DFT results

At the RPBE level, an ordered alloy with Cr on 1 of 16 W sites in W [Im-3m] (neutral W15Cr cell of symmetry Pm-3m) shows a mean lattice parameter ⟨a⟩ (host-cell basis) of 3.180 Å.